Computed values

Task: estimate the r2SCAN with HSE06 band edges result for Pt on Si's site in α-quartz SiO2 in P3221 (remark: such peaks were too low in GaN).
Answer: emission peak if radiative (electron capture at charge 0) 3.01 eV

Q: What does r2SCAN give for an O atom (bonded to 2 Ga and 1 Zn; 3.43 Å from the defect) at an O vacancy (charge 0; the missing O was bonded to 2 In, 1 Ga and 1 Zn; nearest metals Ga at 2.0 Å, Zn at 2.5 Å, In at 2.6 Å, In at 2.9 Å and Zn at 3.3 Å) in InGaZnO₄ in a low-density amorphous state at 4.75 g/cm³ (remark: not checked against measurements; a learned potential made the glass; with the core hole its sign may differ)?
A: The initial-state O 1s binding-energy shift (relative to its element's mean in the defect-free film) is 0.40 eV and the initial-state O 1s binding-energy shift (relative to the same atom without the defect) is -0.11 eV.